DFT results

SrMgZnN₂ (P2/c, #13) was studied in PBE0, where its computed smallest direct gap equals 2.844 eV.
Sn₃SeTe₂ (P3̄m1, #164) (under 8 GPa) was studied in GGA-PBE (remark: without LO-TO splitting), where its highest zone-center phonon equals 164 cm⁻¹.
BaCa₂F₆ (P3̄m1, #164) was studied in GGA-PBEsol, where its bulk modulus equals 74 GPa.
CuAl₃ (C2/m, #12) (uniaxially strained by -1.2% along [100]) was studied in MACE-MPA-0 (machine-learned potential) (remark: without LO-TO splitting), where its highest zone-center phonon equals 320 cm⁻¹.
Within GGA-PBEsol, CoPt3GeSi3 (Pm) is found to have a formation energy of -0.62 eV per atom.
Experiment gives Ti (P63/mmc) a bulk modulus of 105.1 GPa (300 K). Within GGA-PBEsol, fcc titanium is found to have a bulk modulus of 117 GPa.
CsNdO₂ (I4₁/amd, #141) was studied in MACE-MPA-0 (machine-learned potential), where its formation energy equals -2.31 eV per atom.
RbSn₂AsBr₂ (P6̄m2, #187) was studied in GGA-PBEsol (remark: without LO-TO splitting), where its highest zone-center phonon equals 160 cm⁻¹.